| Compound | System | Method | Remark | ⁷¹Ga quadrupole coupling C_Q (eQV_zz/h) [MHz] | Quadrupolar asymmetry parameter η_Q |
|---|---|---|---|---|---|
| a-InGaZnO₄ (low density, 5.24 g/cc) | Ga atom (bonded to 4 O; 2.91 Å from the defect) at an O vacancy (charge 0; the missing O was bonded to 2 In and 1 Ga; nearest metals In at 1.7 Å, In at 1.8 Å, Ga at 2.2 Å, Ga at 2.9 Å and In at 3.4 Å) | r2SCAN meta-GGA | such values missed their lab check; a learned potential made the glass; the sign means little, as η is near 1 | 10.9 | 0.95 |